Calculated properties

Formula; Space group; Case; Method; Remark; Result
rhodium (Rh); -; (001) surface plane, 17.0 Å thick film; r2SCAN; -; DOS within ~0.2 eV of E_F 1.355 states/eV per atom
Li3S3SeV; R3m, no. 160; -; PBEsol; -; median optical excitation energy 4.634 eV
intermetallic MgYZn; P-62m, no. 189; (10-10) surface plane, 6.4 Å thick film; vdW-DF3-opt2; -; DOS within ~0.2 eV of E_F 1.153 states/eV per atom
Al2Ga3P4Sb; Cm, no. 8; -; PBEsol; without LO-TO splitting; top zone-centre optical mode 435 cm⁻¹
barium magnesium fluoride (BaMgF4); Cmc21, no. 36; chlorine substituting for fluorine (site 3 of 4), x_Cl = 6.25%; HSE06; -; "a 4.108 Å; cell length b 14.97 Å; c 6.127 Å; d_avg (doped site to nearest atom) 2.363 Å; lattice volume change on a per-atom basis 6.174 %"
indium gallium telluride (In3GaTe4); Cmmm, no. 65; neutral tellurium-on-gallium antisite, 32-atom supercell, referenced to the pure elements; MACE-MPA-0 (machine-learned potential); -; formation energy 0.73 eV
intermetallic Sr5Bi3; P63/mcm, no. 193; lead substituting for bismuth, sublattice concentration 1/12; r2SCAN; -; energy of substitution 0.88 eV
HfPt2SSe4Te; P1, no. 1; -; rev-vdW-DF2; -; enthalpy of formation -0.66 eV atom⁻¹
germanium dioxide (GeO2); Pna21, no. 33; (100) surface plane, 5.2 Å thick film; TASK; -; ionisation energy 8.60 eV
PtSeTe; P21/m, no. 11; neutral platinum-on-selenium antisite, 24-atom simulation cell; PBEsol; -; DOS within ~0.4 eV of E_F 0.302 states/eV per atom
RbHgBiBr6; P312; -; MACE-MPA-0+D3(BJ) (machine-learned potential); -; lowest zone-center optical phonon frequency (negative if imaginary) 14.45 cm⁻¹
TaNb2Ag6; R-3m; -; PET-OMat-S (machine-learned potential); -; bulk modulus B 131 GPa
V2Fe3Al; P4/mmm; -; PET-OMat-S (machine-learned potential); -; "G_Hill 92.08 GPa; E_Hill 237.1 GPa; stiffness matrix element C11 285.9 GPa; stiffness matrix element C12 141.9 GPa; stiffness matrix element C13 128.8 GPa; stiffness matrix element C33 300.4 GPa"
intermetallic LaAg3Al; I4mm, no. 107; -; PBEsol; -; DOS within ~0.4 eV of E_F 0.667 states/eV per atom
silver cadmium gallium telluride (AgCdGaTe3); Cm, no. 8; -; HSE06; -; V/N 32.4 Å³/atom
alpha-lead dioxide; -; lithium substituting for lead, sublattice concentration 1/8; PBEsol; -; "total spin moment m_s of the cell 3.031 μB; highest spin moment of any atom 0.482 μB"